We ran SevenNet-l3i5 (machine-learned potential) on CuTiN2 [P6_3/mmc] and found that its E_form is -0.38 eV per atom.
When bcc tantalum is calculated with vdW-DF-cx, the B_0 is 209 GPa. In experiments on Ta (Im-3m), the bulk modulus is 200 GPa (298 K, isothermal).
When In2Al2N3P [Pmm2] (+2.25% biaxial strain in the (001) plane) is calculated with DFT (PBEsol), the electronic DOS in a window of about ±0.2 eV centered on the Fermi energy is 0.071 states/eV per atom, the energy relative to the unstrained structure is 6.197 meV/atom and the mean in-plane stress (negative in compression) is 2.949 GPa.
When YGaAl2N4 [P3m1] (uniaxial [0001] strain of -1%) is calculated with GW (G₀W₀@PBE), the calculated VBM–CBM gap is 3.05 eV.
We ran DFT-LDA on Ru2SbS [Pmm2] and found that its ρ_calc is 9.274 g/cm^3, its mean nearest-neighbour (NN) spacing is 2.420 Å, its a-axis lattice constant is 2.928 Å, its b lattice parameter is 3.616 Å, its c lattice constant is 6.021 Å and its average nearest-neighbor distance at the 6-coordinate Sb site is 2.734 Å.
We ran DFT (PBEsol) on Ti2PdZn [P4/mmm] and found that its V/N is 15.1 Å³ per atom.
We ran PET-OMat-S+D3(BJ) (machine-learned potential) on In2Ga2SSe3 [P3m1] (ε_biax = +4.5% in the (0001) plane) and found that its V/N is 27.8 Å³ per atom.
We ran MACE-MPA-0+D3(BJ) (machine-learned potential) on HfZr2SiO8 [I-4] and found that its lowest zone-center optical phonon frequency (negative if imaginary) is 96.42 cm-1.
We ran DFT (PBE) on BeCd2HgTe4 [Pm] (-0.75% biaxial strain in the (010) plane) and found that its a-axis lattice constant is 6.380 Å, its b lattice parameter is 4.511 Å, its c lattice constant is 8.954 Å, its ρ_calc is 6.088 g/cm^3, its mean nearest-neighbour (NN) spacing is 2.655 Å and its shortest bond length from Hg to its first coordination sphere is 2.840 Å.
We ran PET-OMAD-S (machine-learned potential) on Nb2Si4C3Ge3 [P3m1] and found that its lowest zone-center optical phonon frequency (negative if imaginary) is 35.40 cm-1.
When a 2D form of HfZrSiGeTe8 is calculated with DFT (PBE), the VBM depth below vacuum is 4.71 eV.
When Nb2AsP [Cm] (uniaxial [100] strain of +1.6%) is calculated with WC, the electronic DOS in a window of about ±0.4 eV centered on the Fermi energy is 0.299 states/eV per atom.
When W2Co2CS [Pmn2_1] (uniaxial [010] strain of +3%) is calculated with DFT (PBE), the a-axis lattice constant is 3.819 Å, the b lattice parameter is 5.397 Å, the c lattice constant is 6.650 Å, the ρ_calc is 12.83 g/cm^3, the mean nearest-neighbour (NN) spacing is 2.060 Å and the shortest bond length from Co to its first coordination sphere is 1.954 Å.
We ran GFN1-xTB (tight binding) on hexagonal boron nitride (+1.5% [1-100] uniaxial strain, lateral dimensions fixed) and found that its energy relative to the unstrained structure is 5.298 meV/atom and its uniaxial stress (tension positive) is 12.17 GPa.
When hcp Co [P63/mmc] (at 5 GPa) is calculated with MEAM (force field), the lowest zone-center optical phonon frequency (negative if imaginary) is 161.2 cm-1.
When In8Se5S3 [P3m1] is calculated with PBE+D3 (remark: doubtful: it includes the strain energy of another functional's geometry), the E_form is -0.58 eV per atom.
When ScGaO3 [Cm] (-2.4% biaxial strain in the (010) plane) is calculated with DFT (PBE), the V/N is 11.2 Å³ per atom.
We ran r2SCAN meta-GGA on AlB2-type HfB2 [P6/mmm] (-3% uniaxial strain along [0001]) and found that its electronic DOS in a window of about ±0.2 eV centered on the Fermi energy is 0.093 states/eV per atom, its energy relative to the unstrained structure is 12.75 meV/atom and its uniaxial stress (tension positive) is -13.09 GPa.
When ScGe2TaO6 [Amm2] is calculated with DFT (PBEsol), the average electron effective mass is 0.55 m0.
We ran MACE-MPA-0 (machine-learned potential) on tungsten carbide (WC) [Fm-3m] (ε_biax = -1.5% in the (110) plane) (remark: without LO-TO splitting) and found that its highest phonon wavenumber at q = 0 (without LO–TO splitting) is 161 cm-1.
We ran r2SCAN meta-GGA on MoSn3S8 [R-3m] and found that its electronic DOS in a window of about ±0.4 eV centered on the Fermi energy is 0.445 states/eV per atom.
We ran optB88-vdW on SrCaTi2O6 [I-42m] (ε_biax = -4.5% in the (001) plane, all other strains zero) and found that its hole effective mass m_h* harmonically averaged over directions is 0.893 m0, its energy relative to the unstrained structure is 65.18 meV/atom and its mean in-plane stress (negative in compression) is -21.74 GPa.
We ran SevenNet-0 (machine-learned potential) on LuAgTe2 [I4/mcm] and found that its E_form is -0.57 eV per atom.
We ran DFT (PBEsol) on Si3Ge3N8 [Cc] and found that its a-axis lattice constant is 7.967 Å, its b lattice parameter is 13.87 Å, its c lattice constant is 5.792 Å, its ρ_calc is 4.299 g/cm^3, its mean nearest-neighbour (NN) spacing is 1.756 Å and its ∠(a, c) of the conventional cell is 90.60 deg.